Within PET-MAD-S 1.6 (machine-learned potential), a neutral Te interstitial in HfTe (space group P-6m2) (36-atom cell, Te-rich) is found to have an E_form of 4.63 eV. Within r2SCAN+SOC, the point defect S_{Te}[0] (site 1 of 2) in Y8As3Te4S (space group R-3m) (32 atoms per supercell, pure elements as reference) (remark: doubtful: it includes the strain energy of another functional's geometry) is found to have an E_form of -0.78 eV. Within PBEsol, the point defect Hf_{Rh}[0] (site 2 of 3) in La2HfRh4Ge3 (lanthanum hafnium rhodium germanide) (space group P-4m2) (30 atoms per supercell, pure elements as reference) is found to have an E_form of 1.52 eV. Within r2SCAN, the point defect V_{Te}[0] in Ni5InTe (nickel indium telluride) (space group P4/mmm) (28 atoms per supercell, pure elements as reference) is found to have an E_form of 3.29 eV. The point defect V_{Ru}[0] in ScRuNiSi2 (scandium ruthenium nickel silicide) (space group I-4m2) (25 atoms per supercell, pure elements as reference) was studied in PET-OMat-S (machine-learned potential), where its E_form equals 1.56 eV. Within PET-OMat-S (machine-learned potential), a neutral Rh vacancy in Ti5Rh3 (space group P63/mcm) (32-atom cell, Ti-rich) is found to have an E_form of 1.24 eV. Within HSE06, the point defect V_{Au}[0] in Nb-Ru-Au compound NbRuAu (space group Cmcm) (36 atoms per supercell, pure elements as reference) (remark: doubtful: it includes the strain energy of another functional's geometry) is found to have an E_form of 0.99 eV. A neutral P vacancy (site 4 of 4) in Cu4GaP10 (space group R3m) (30-atom cell, from the pure elements) was studied in r2SCAN, where its E_form equals 1.30 eV. The point defect V_{In}[0] (site 2 of 2) in InGaAl2N4 (indium gallium aluminum nitride) (space group P3m1) (48 atoms per supercell, pure elements as reference) was studied in r2SCAN, where its E_form equals 5.51 eV. Within PBEsol, a neutral Sc-on-Ni antisite in ScCo2NiC (space group P4/mmm) (30-atom cell, from the pure elements) is found to have an E_form of 0.25 eV. A neutral H interstitial in Ir2Rh9Pt (space group P4/mmm) (48-atom cell, from the pure elements) was studied in BEEF-vdW (remark: doubtful: it includes the strain energy of another functional's geometry), where its E_form equals 0.61 eV. Within MACE-MPA-0 (machine-learned potential), the point defect N_{C}[0] (site 1 of 2) in Hf8Al2C3N3 (space group P-3m1) (48 atoms per supercell, pure elements as reference) is found to have an E_form of -1.92 eV. A neutral Ni vacancy (next to 2 Ag, 1 Au, 3 In and 4 Ni) in Ni6AuAg3In2 (space group P3m1) (36-atom cell, from the pure elements) was studied in PBEsol, where its E_form equals 0.71 eV. A neutral Zr vacancy in Zr6NO (space group R-3) (32-atom cell, from the pure elements) was studied in BLYP (remark: doubtful: it includes the strain energy of another functional's geometry), where its E_form equals 2.45 eV. The point defect V_{C}[0] (next to 3 Si and 1 Sn) in SnSi5C2Ge4 (space group P1) (24 atoms per supercell, pure elements as reference) was studied in PBEsol (remark: doubtful: it relaxed to a cell whose proportions differ from the given one's by over 8%), where its E_form equals -1.28 eV. The point defect V_{Au}[0] (site 2 of 3) in Au-Ag-Sn compound Au5Ag6Sn (space group Immm) (36 atoms per supercell, pure elements as reference) was studied in r2SCAN, where its E_form equals 0.85 eV. The point defect V_{Zn}[0] in Ni9Zn2Sb (nickel zinc antimonide) (space group P4/mmm) (48 atoms per supercell, pure elements as reference) was studied in SOGGA (remark: doubtful: it includes the strain energy of another functional's geometry), where its E_form equals 2.85 eV. Within PBEsol, a neutral Zn-on-Ni antisite (4-fold site) in Y2Ni3ZnGa4 (space group P-4m2) (30-atom cell, from the pure elements) is found to have an E_form of 0.01 eV. A neutral Ga interstitial in Sr3Ga2As4 (space group C2/c) (36-atom cell, from the pure elements) was studied in r2SCAN, where its E_form equals 2.10 eV. The point defect Ta_{i}[0] in Ta4Nb2C3 (tantalum niobium carbide) (space group P31m) (27 atoms per supercell, pure elements as reference) was studied in r2SCAN, where its E_form equals 8.57 eV. Within HSE06, the point defect V_{Ge}[0] (site 4 of 5) in SnGe11 (tin germanide) (space group C222) (24-atom host supercell, Sn-rich regime) (remark: doubtful: it includes the strain energy of another functional's geometry) is found to have an E_form of 2.88 eV. The point defect Zn_{Zr}[0] (13-fold site) in Zr-Ag-Zn compound Zr4AgZn (space group P4/mmm) (24 atoms per supercell, pure elements as reference) was studied in PBEsol, where its E_form equals 0.01 eV. A neutral Cs vacancy in Cs2NiCl5 (space group I4mm) (32-atom cell, from the pure elements) was studied in N12 (remark: doubtful: it includes the strain energy of another functional's geometry), where its E_form equals 4.62 eV. The point defect V_{O}[0] (next to 2 Bi and 1 Pt) in NiPtBi2O8 (nickel platinum bismuth oxide) (space group P2/m) (24 atoms per supercell, pure elements as reference) was studied in r2SCAN+rVV10, where its E_form equals 2.42 eV. Within r2SCAN, the point defect V_{K}[0] in K2HfTaO6 (potassium hafnium tantalum oxide) (space group Fm-3m) (40 atoms per supercell, pure elements as reference) is found to have an E_form of 5.22 eV. The point defect B_{P}[0] (site 2 of 6) in GaAlBP3 (space group P3m1) (48 atoms per supercell, pure elements as reference) was studied in LDA (remark: doubtful: it includes the strain energy of another functional's geometry), where its E_form equals 3.03 eV. The point defect Ga_{Au}[0] (4-fold site) in Ba-Au-In-Ga compound Ba2Au3InGa4 (space group P-4m2) (30 atoms per supercell, pure elements as reference) was studied in HSE06 (remark: doubtful: it includes the strain energy of another functional's geometry), where its E_form equals 0.13 eV. A neutral Mo-on-Zr antisite (site 2 of 2) in Zr3TiMo2N6 (space group P-1) (36-atom cell, from the pure elements) was studied in r2SCAN, where its E_form equals 2.56 eV. Within r2SCAN+rVV10, the point defect V_{Cs}[0] (next to 2 Br and 4 Cl) in Cs4Cl3Br (space group Pm-3m) (32 atoms per supercell, pure elements as reference) is found to have an E_form of 5.75 eV. The point defect V_{Zn}[0] (next to 2 Sc, 4 Y and 8 Zn) in Y-Sc-Zn compound YScZn6 (space group P4/mmm) (32 atoms per supercell, pure elements as reference) was studied in r2SCAN+SOC, where its E_form equals 1.79 eV. Within r2SCAN, the point defect V_{Ge}[0] in Y3ZnGa3Ge2 (yttrium zinc gallium germanide) (space group P31m) (27 atoms per supercell, pure elements as reference) is found to have an E_form of 1.56 eV. Within r2SCAN, the point defect Te_{Ir}[0] in La7Ir2Te2 (lanthanum iridium telluride) (space group Imm2) (33 atoms per supercell, pure elements as reference) is found to have an E_form of -1.16 eV.